Computed values

[PBEsol] Al3 As1 Ga2 P4(010) (Cm, monoclinic), 7.8 Å thick film: mean nearest-neighbor separation = 2.345 Å, slab thickness between the outermost nuclei = 6.530 Å, minimum distance between any two atoms = 2.318 Å
[PBE+D3(BJ)] InSbSeTe2 (R3m), sheet, 3 layers: mean nearest-neighbor separation = 2.931 Å, thickness between the outermost atoms = 26.05 Å, mean interlayer d-spacing = 9.630 Å
[PBEsol] La1 Sr1(11-20) (P-6m2, hexagonal), 7.7 Å thick film: mean nearest-neighbor separation = 3.535 Å, slab thickness between the outermost nuclei = 6.372 Å, minimum distance between any two atoms = 3.242 Å
[PBEsol] orthorhombic perovskite LaScO3(001), 11.3 Å thick film: mean nearest-neighbor separation = 2.114 Å, slab thickness between the outermost nuclei = 10.13 Å, minimum distance between any two atoms = 1.966 Å